Simulation summary

Si₃N₄/Al₀.₂₅Ga₀.₇₅N structure with polar interfaces, Si atom (bonded to 4 N at 1.74 to 1.91 Å; 4.1 Å from the defect's centre; 2.2 Å into the amorphous Si3N4 from the interface at the metal face (0001) of Al0.25Ga0.75N) at a Ga dangling bond (backed by three N) (charge +1; 1.1 Å into the Al0.25Ga0.75N from the interface at the metal face (0001) of Al0.25Ga0.75N) in a stack by HSE06 ΔSCF (remark: atoms' shifts narrowly missed their lab check; one small model of the interface; the frozen core made Si's shifts 12% too large in test molecules) => ΔBE(Si 2p) vs. the interior mean of defect-free amorphous Si₃N₄ 0.92 eV
reaction Sc(N(CH3)2)2* → Sc(CH3NCH2)(N(CH3)2)* + H* on Sc/Si-terminated ScSi(010) (axes c < a < b) by rev-vdW-DF2 (remark: this method puts whole depositions too far uphill) => reaction energy with each species adsorbed separately -0.44 eV
Ti₂AlC in P6₃/mmc, Sc diffusion via vacancies, replacing aluminum, with an aluminum-site vacancy as its partner by PBEsol on r2SCAN geometries (remark: not checked against measurements; a structure wasn't relaxed in its final electronic state) => solute–vacancy binding energy (positive = attractive) 0.01 eV
molybdenum phosphide in P6̄m2, dissolved Pt, chemical-potential range limited by precipitation of the pure elements or by vacancies forming spontaneously, without other compounds as competing phases by optB86b-vdW on r2SCAN geometries (remark: not checked against measurements) => equilibrium interstitial diffusion activation energy Q in the Mo-rich limit, measured from its lowest-energy site 5.74 eV, equilibrium interstitial diffusion activation energy Q in the P-rich limit, measured from its lowest-energy site 6.63 eV
V_O near the a-SiO₂/1L-MoS₂ interface, a-SiO₂ side, 6.5 Å from interface 2, site with 2 Si nearest neighbors by TASK (remark: one site in one model; one charge is only metastable; includes a wider rearrangement of the stack; the same calculation in HSE06 missed its lab check) => (+2/0) charge transition level above the VBM of monolayer MoS₂ -0.90 eV
HBr/Y₂O₃(111) (bixbyite phase, coverage 9.3 nm⁻², clean starting surface), removal of one surface atom as YBr3(g), surface unit cell of 1.94 nm² by rev-vdW-DF2//r2SCAN+rVV10 (remark: not checked against measurements; a rebuilt layer, which a real surface needn't reach; an upper bound) => removal energy at the easiest site found, with any ligands taken from the surface 2.47 eV
trigonal tellurium in P3₁21, Si interstitial defect by HSE06 (remark: this charge state isn't settled) => shortest Si–Te bond length, q = +4 2.49 Å
amorphous multicomponent oxide with In, Ga and Zn cations in a mole ratio of 1:1:2, Ga atom (bonded to 4 O at 1.81 to 1.87 Å), sample 8, generated by quenching, no defect introduced by HSE06 on r2SCAN geometries (remark: such values missed their lab check; a learned potential made the glass) => ⁷¹Ga QCC (C_Q) 16.6 MHz
single Mo atom adsorbed at a close-packed step of Au(100) by transition-state theory on RPBE with r2SCAN+rVV10's prefactor (remark: the same calculation in r2SCAN+rVV10 missed its lab check on barriers; the adatom is metastable, as it's lower once it enters or rearranges the surface) => jump rate per path parallel to the step at its foot, 25 °C 130000 s⁻¹, jump rate per path parallel to the step at its foot, 100 °C 4e+06 s⁻¹, jump rate per path parallel to the step at its foot, 250 °C 2e+08 s⁻¹, jump rate per path parallel to the step at its foot, 400 °C 1.8e+09 s⁻¹
gas-phase abstraction Ir(acac)3 + CH3 → Ir(CH3C(O)CHC(CH2)O)(acac)2 + CH4, acac: acetylacetonate by PBE0-D3(BJ)//ωB97X-D3(BJ) (remark: the same calculation in ωB97M-V missed its lab check on transition metals' reaction enthalpies) => Δ_rH(298 K) -48.8 kJ/mol
a 3-atom Ti cluster on monolayer MoSe2, unreacted with the surface by rev-vdW-DF2 (remark: the same calculation in r2SCAN+rVV10 missed its lab check; rests on an intact structure that is metastable against reacting with the surface) => energy difference between heaped or upright and flat-lying structures (former minus latter) 2.30 eV
zincblende gallium arsenide in F4̄3m, complex of Ga on the As site and an As monovacancy, global-minimum configuration found for each charge state by HSE06 => (1+/0) CTL above the VBM 0.53 eV, dε(+1/0)/dP, referenced to the VBM -191 meV/GPa, pressure coefficient of the (+1/0) transition level relative to the conduction band, as depth below the CBM 308 meV/GPa
monoclinic zirconia, complex of Sc incorporated on the Zr sublattice and Ta incorporated on the Zr sublattice, charge -1, spin 1/2, about C1 symmetry, nucleus: Zr with 7 O at 2.06 to 2.26 Å, 3.47 Å from the atom with the most spin by PBEsol on HSE06 geometries (remark: hardly checked against measurements for such a metal; the isotropic part is numerically unsure by about 3 MHz; the isotropic part lacks core polarization) => isotropic component of the ⁹¹Zr hyperfine tensor -7.86 MHz
diamond cubic silicon in Fd3̄m, complex of Bi at a substitutional site and Te at a substitutional site, global-minimum configuration found for each charge state by r2SCAN (remark: the pair may not be bound; one charge would lose its carrier to a band) => (3+/1+) CTL above the VBM -0.12 eV, dε(+3/+1)/dP, referenced to the VBM -8 meV/GPa, pressure coefficient of the (+3/+1) transition level relative to the conduction band, as depth below the CBM -9 meV/GPa
monoclinic gallium oxide, complex of Zr incorporated on the Ga sublattice and a native O interstitial, charge +1, on the Ga site with 6 O at 1.94 to 2.07 Å and the O site with 3 Ga at 1.84 to 1.94 Å, atom: O with 1 O at 1.53 Å, 1 Ga at 2.05 Å and 1 Zr at 2.12 Å, part of the defect by HSE06 ΔSCF on r2SCAN geometries (remark: such values missed their lab check) => O 1s XPS chemical shift vs. the mean of all oxygen sites in the defect-free crystal 2.21 eV
bare Rh(111), reaction WCl4* → WCl3* + Cl* (further dissociation; following WCl5 → WCl4* + Cl*; the grafted W is bonded to four Rh of the surface), 0.99 nm² cell by rev-vdW-DF2//r2SCAN+rVV10 (remark: not checked against measurements; its electronic state is in doubt; other bonds change too; r2SCAN+rVV10's magnetism here may be an artefact) => E_rxn -0.04 eV
a single Mn adatom on W(110) under 1.5% of biaxial compression by transition-state theory on PBEsol with r2SCAN+rVV10's prefactor (remark: not checked against measurements) => per-path rate constant for hopping in the lowest-barrier direction at 25 °C 220000 s⁻¹, per-path rate constant for hopping in the lowest-barrier direction at 100 °C 5.8e+06 s⁻¹, per-path rate constant for hopping in the lowest-barrier direction at 250 °C 2.4e+08 s⁻¹, per-path rate constant for hopping in the lowest-barrier direction at 400 °C 1.9e+09 s⁻¹
clean AlAs(110), band of the umbrella of CH3 bonded to C (3 modes per cell) at the reacting site after the step AsH2C(CH3)3(g) → AsHC(CH3)3* + H* (at two bonded surface atoms (bare Al and bare As)), 1.4 nm² cell by r2SCAN+rVV10 (remark: not checked against measurements; the product may have lower forms) => infrared intensity per cell for polarization perpendicular to the surface 4.5 km/mol
densified a-SiO₂ with one extra Ir atom, charge state 0, averaged over the lowest-energy site in each cell by HSE06 on r2SCAN geometries (remark: not checked against measurements; the glass is a bond-switching model) => E_sol vs. isolated Ir atom -1.74 eV
Ru(0001) with no preadsorbed species, gain peak (mostly the C-H stretch of CH3 bonded to C; the lower in wavenumber of 2 such) in the infrared difference spectrum (after less before, reacting groups only, field normal to the surface, 20 cm-1 line width) of the step SiH3(NiPr2) → SiH3* + NiPr2*, 1.0 nm² supercell by r2SCAN+rVV10 (remark: such values missed their lab check in r2SCAN+rVV10; the product may have lower forms) => harmonic frequency 2873 1/cm
V_O with added N near the a-Al₂O₃/a-InGaZnO₄ interface, depth in a-InGaZnO₄ = 2.4 Å, relative to interface 1 by HSE06 (remark: one site in one model; the glass itself may hold the carrier; includes a wider rearrangement of the stack; this method missed its lab check) => E(+5/-1) − E_V, with E_V of amorphous InGaZnO₄ 2.17 eV
cyclo[CH(SiCl₂)CHCHCHCH]* → Cp(ads) + SiCl₂* on the Si/Ti-terminated (0001) surface of Ti₅Si₃ by optB88-vdW//rev-vdW-DF2 (remark: not checked against measurements; the program warned about an electronic state) => reaction energy with each species adsorbed separately -1.31 eV
Mg solute atom at the Σ3 (111) symmetric tilt grain boundary about [11̄0] in fcc Ir, 0.77 nm² per solute atom by PBEsol (remark: only its sign in r2SCAN was checked against measurements) => Rice-Wang change in work of separation per solute atom, solute at its most stable site on either fracture surface (negative if embrittling) -0.64 eV
sixfold-coordinated site on GaF₃(011̄2), reaction Ga* + F* + Ga(NMe2)3(g) → Ga(NMe2)* + GaF(NMe2)2(g) at a top Ga atom (originally bonded to 6 F), surface unit cell of 2.01 nm² by r2SCAN+rVV10 (remark: not checked against measurements; a state may be metastable) => ligand-uptake reaction energy -0.54 eV
gas-phase reaction Ni(CH₂CHCH₂)₂ + CH₃CH₂OH → Ni(CH₂CHCH₂)(CH₃CH₂O) + CH₃CHCH₂ by r2SCAN-D4//ωB97X-D3(BJ) (remark: the same calculation in ωB97M-V missed its lab check on transition metals' reaction enthalpies) => Δ_rH(298 K) 59.7 kJ/mol
niobium disilicide in P6₂22, Li incorporated on the Nb sublattice, chemical-potential range limited by precipitation of the pure elements or by vacancies forming spontaneously, without other compounds as competing phases by PBEsol on r2SCAN geometries (remark: not checked against measurements) => Li impurity formation energy in the Nb-rich limit, referenced to bulk Li 2.51 eV, Li impurity formation energy in the Si-rich limit, referenced to bulk Li 0.53 eV
ordered Hf₀.₅Zr₀.₅O₂ in Pc, complex of C incorporated on the O sublattice and a H interstitial defect, at an O site coordinated by 2 Hf and 1 Zr (mean distance 2.11 Å), magnetic moment 1 μB in charge state 0 and 0 μB in charge state -1, metastable configuration in charge state -1 by HISS (remark: one charge is never the lowest (negative U); the host also self-traps holes; such values missed their lab check) => PL FWHM (0 K, hole capture, initial charge -1) 0.51 eV
O grain boundary diffusion along the Σ9 (221)[11̄0] symmetric tilt boundary in fcc Cu by PBEsol (remark: the same calculation in r2SCAN missed its lab check) => interstitial O migration energy along [11̄0] 0.13 eV, interstitial O migration energy along [114̄] 1.09 eV
wurtzite gallium nitride, Mo interstitial defect, charge +1, spin 1/2, about C3v symmetry, nucleus: Ga with 4 N at 1.93 to 1.95 Å, 3.78 Å from the atom with the most spin, mean of 3 alike by DD-PBE0 on HSE06 geometries => Voronoi atomic spin population ρ 0.003 electrons
(0001)-oriented wurtzite ZnO between short-circuited oxygen-terminated IrO₂(101) electrodes, 8 cation planes thick, rutile IrO2 strained to fit the film, abrupt single-domain model by LDA on r2SCAN+rVV10 geometries (remark: the same calculation in HSE06 missed its lab check; sensitive to spin; a band edge is near the Fermi level in r2SCAN+rVV10, so carriers may spill into the film) => φ_Bn at the interface where P points from the electrode into the film 0.32 eV, n-type Schottky barrier with polarisation pointing towards the interface -0.29 eV, hole Schottky barrier height with polarization pointing away from the interface 0.44 eV, hole Schottky barrier height with polarization pointing toward the interface 1.05 eV
hydroxylated wurtzite ZnO(0001) surface with 5.6 OH per nm² in bridge sites, C atom (in C8H21N2Sn; bonded to 3 H and C; one of 3 alike) of the adsorbed product of the step O-H* + Sn(tBu)(NMe2)3 → O-Sn(tBu)(NMe2)2* + HNMe2, adsorption density 0.92 nm⁻² by r2SCAN ΔSCF on r2SCAN+rVV10 geometries (remark: not checked against measurements; the slab has an unscreened polarization field; the product may have lower forms) => core-level C 1s binding-energy shift (relative to C bonded to 3 H and C in gaseous Sn(tBu)(NMe2)3) -1.96 eV, initial-state part of the C 1s shift (relative to C bonded to 3 H and C in gaseous Sn(tBu)(NMe2)3) -1.08 eV, final-state (screening) part of the C 1s shift (relative to C bonded to 3 H and C in gaseous Sn(tBu)(NMe2)3) -0.88 eV
amorphous In-Zn mixed oxide with a molar In-to-Zn ratio of 2:1, O atom (bonded to 2 In and 1 Zn; 3.36 Å from the defect) at interstitial H (charge +1; as a hydroxyl; nearest metals Zn at 2.3 Å, Zn at 2.4 Å, In at 2.7 Å, Zn at 2.9 Å and In at 2.9 Å) by LAK on r2SCAN geometries (remark: such values missed their lab check; a learned potential made the glass) => C_Q (e²qQ/h) of ¹⁷O 4.75 MHz